First-principles data

| Crystal | Symmetry | Theory | Birefringence | Refractive index n |
|---|---|---|---|---|
| YCu$_3$Te$_3$ | R$\bar{3}$, no. 148 | r2SCAN, of the electrons alone, at long wavelengths | 0.205 | 3.441 |
| NaInSe$_2$ | R$\bar{3}$m, no. 166 | r2SCAN, of the electrons alone, at long wavelengths | 0.395 | 2.546 |
| BaAl$_2$Sb$_2$O$_7$ | R32, no. 155 | HSE06, of the electrons alone, at long wavelengths | 0.106 | 1.766 |
| Sr$_2$Sb$_2$O$_7$ weberite | - | r2SCAN, of the electrons alone, at long wavelengths | 0.015 | 1.922 |